Computed values

* Si0.5Ge0.5(100)(2×1) with two H per dimer (one on each atom), etch step (*Si)2(*SiH)Ge(OH) + H2O(g) + H2O(g) → (*Si)2Ge(OH)2 + *SiH2 + H2O(g) (H2O breaking the Ge-Si dimer bond, with a second H2O as the proton's relay), reacting Ge: initial d(Ge-O) = 1.81 Å, d(Ge-Si) = 2.40, 2.41, 2.46 Å, 2.46 Å bond broken, 1.22 nm² supercell: r²SCAN+rVV10 (remark: one random arrangement of the alloy; the saddle may be that of another motion) zero-point energy correction to the barrier relative to the adsorbed reactant -0.05 eV, transition-state ZPVE relative to that of the separated reactants 0.15 eV
* adsorbate-free GaSb(110), etch step *SbH + HBr(g) → Br (on 1 Ga) + *SbH-H (HBr splitting its H-Br bond; once the site has reacted with 1 HBr), lateral cell size: 1.58 nm²: r²SCAN+rVV10 zero-point energy correction to the barrier relative to the adsorbed reactant -0.05 eV, transition-state ZPVE relative to that of the separated reactants -0.05 eV, ΔZPE_ads (before reaction) 0 eV, ΔZPE of reaction, from isolated reactants to product 0.02 eV